First-principles data

[r2SCAN+rVV10] Bi2InPSe3 (P3m1, no. 156): theoretical min. direct gap = 0.97 eV
[r2SCAN+rVV10] β-zirconium nitride iodide, temperature: 300: κ_lat along the highest-conductivity axis (T = 300 K, r2SCAN+rVV10) = 16.1 W/mK, lattice contribution to the thermal conductivity along the least conducting axis at 300 K, calculated by solving the BTE with the r²SCAN functional = 1.87 W/mK, r2SCAN+rVV10 anisotropy ratio (max/min) of the lattice thermal conductivity at 300 K = 8.6, average lattice thermal conductivity κL at 300 K without isotope scattering (Boltzmann transport equation, r2SCAN) = 11.42 W/mK, mode-averaged phonon linewidth normalized by frequency at 300 K in r2SCAN with van der Waals corrections = 1.3 %, off-diagonal fraction κOD/κL at 300 K (BTE, r2SCAN) = 1 %
[r2SCAN+rVV10] CsBiSnSe3 (P3m1, no. 156): density = 6.13 g cm⁻³, ΔE vs. competing phases = 21 meV per atom, cohesive energy of the solid = 3.24 eV/atom
[r2SCAN meta-GGA] Mg2Pt3AlGe3 (I-4m2, no. 119): cell volume per atom = 18.0 Å^3/atom
[r2SCAN+rVV10] Lu4ReTe2 (I4/mcm, no. 140), wavelength: 633, thickness: 10: b* (yellowness/blueness) = 1, C* = 5, fraction of incident solar radiation absorbed by a flat surface = 58 %, light transmittance τv of a layer of thickness 10 nm under daylight illumination = 35 %, width of the photon-energy interval showing hyperbolic behaviour = 0.44 eV, polarised reflectance contrast ΔR at 633 nm = 6 points
[r2SCAN meta-GGA] osmium disilicide (OsSi2) (C2/m, no. 12): cell volume per atom = 14.1 Å^3/atom
[r2SCAN meta-GGA] Y2Pt2O7 (Fd-3m, no. 227): cell volume per atom = 12.0 Å^3/atom
[r2SCAN meta-GGA] KYI3 (P6_322, no. 182): formation energy per atom = -1.52 eV/atom
[r2SCAN+rVV10] copper(II) selenide (CuSe) (Pa-3, no. 205): density = 6.50 g cm⁻³, cohesive energy of the solid = 3.52 eV/atom [experimental value: CuSe (P63/mmc): density = 5.99 g/cm³ (298 K), cohesive energy = 603 kJ/mol, or 3.12 eV per atom (heats of formation)]
[PBEsol, from the optical spectrum] Mg3Hg2In (Pmma, no. 51), wavelength: 250, thickness: 10: intraband plasma energy ħω_p = 7.90 eV
[r2SCAN+rVV10] YSeS (P4/nmm, no. 129): photon-energy span of the optically clear window above the lowest-lying plasmon mode = 0.00 eV, width of the photon-energy interval showing hyperbolic behaviour = 2.03 eV, C* = 47, L* = 76, a* (+ red, − green) = 4, b* (yellowness/blueness) = 47
[HSE06 hybrid DFT] Bi3SCl7 (P3m1): theoretical Eg = 3.34 eV
[DFT (PBEsol)] Hf2SnH (I4/mcm, no. 140): total magnetic moment per atom = 0.00 Bohr magnetons per atom
[r2SCAN meta-GGA] BaCdS2 (Pnma, no. 62): effective mass of electrons = 0.34 mₑ
[r2SCAN, for the best-conducting or the mean polarisation] Li3Al2 (R-3m, no. 166): lowest plasmon energy (best-conducting or mean polarization) = 1.21 eV
[HSE06 hybrid DFT] ordered K0.75Na0.25F (R-3m, no. 166): theoretical Eg = 8.13 eV